When Bi2MnInO6 (space group P1) is calculated with r2SCAN+U shifted to the HSE06 gap, the static index of refraction (electronic only) is 2.30, the electronic contribution to the dielectric constant is 5.30, the refractive index at a wavelength of 589 nm is 2.41, the zero-frequency electronic birefringence Δn(0) is 0.134, the Δn(589 nm) is 0.139 and the absorption threshold for vertical transitions at α = 1 μm⁻¹ is 2.69 eV. We ran r2SCAN+U on K3Sr2PuO6 (space group C2/m, #12) and found that its potassium 3p occupation number per atom is 6.0, its band center ε_3p − E_VBM of occupied K states is -12.95 eV, its plutonium 6d occupation number per atom is 1.6, its band center ε_6d − E_VBM of occupied Pu states is -2.59 eV, its plutonium 5f occupation number per atom is 4.6 and its band center ε_5f − E_VBM of occupied Pu states is -1.48 eV. We ran r2SCAN meta-GGA on BaLaCu2As2 (space group P-3m1, #164) and found that its copper 3d occupation number per atom is 9.7, its mean energy of the filled copper 3d states measured from the Fermi level is -3.50 eV, its arsenic 4s occupation number per atom is 1.6, its mean energy of the filled arsenic 4s states measured from the Fermi level is -11.31 eV, its arsenic 4p occupation number per atom is 4.3 and its mean energy of the filled arsenic 4p states measured from the Fermi level is -3.28 eV. When RbLaTiSe4 (space group P21/m, #11) is calculated with r2SCAN+rVV10 shifted to the HSE06 gap, the static index of refraction (electronic only) is 2.42, the electronic contribution to the dielectric constant is 5.83, the refractive index at a wavelength of 589 nm is 2.65, the zero-frequency electronic birefringence Δn(0) is 0.147, the Δn(589 nm) is 0.210 and the absorption threshold for vertical transitions at α = 1 μm⁻¹ is 2.73 eV. When Rh2TaGe (space group I4/mmm, #139) is calculated with r2SCAN meta-GGA, the mean Bader basin volume V_Bader of Rh is 15.8 Å3, the mean Bader basin volume V_Bader of Ta is 12.7 Å3 and the mean Bader basin volume V_Bader of Ge is 14.4 Å3. When Y6Sn2AsTe3 (space group C2/m, #12) is calculated with r2SCAN+rVV10, the R at λ = 450 nm is 33 %, the R at λ = 550 nm is 35 %, the R at λ = 633 nm is 37 % and the R at λ = 650 nm is 38 %. When Li3AgSe2 (space group Ibam, #72) is calculated with r2SCAN meta-GGA, the electron density-of-states effective mass is 0.77 m0, the conduction-band effective DOS at 300 K is 1.7e+19 cm⁻³, the ΔE to next CB is 0.05 eV, the hole effective mass m_h* is 0.72 m0, the hole density-of-states effective mass is 0.83 m0 and the effective valence band density of states (300 K) is 1.9e+19 cm⁻³. When Mg3Ag4In2 (space group P-3m1, #164) is calculated with r2SCAN meta-GGA, the absorption cross section per unit volume of a small sphere in water from 400 to 700 nm is 8.7 μm²/μm³ and the absorption cross section per unit volume of a small sphere in water from 700 to 1350 nm is 4.7 μm²/μm³.